DFT results

Calculations on a free-standing (101) film of 6 cation layers cut from tetragonal (P42/nmc) Hf0.5Zr0.5O2 (indexed on a 3.6 × 3.6 × 5.2 Å cell, Hf and Zr in alternate planes, 1×2 cell, bare, doped with 1 Si for Hf per 90 Å² cell, dopants in the middle layers) with LDA on r²SCAN+rVV10 geometries (remark: not checked against measurements) yield a Si incorporation energy with uptake of α-cristobalite SiO2 and release of monoclinic HfO₂ of 0.564 eV per Si.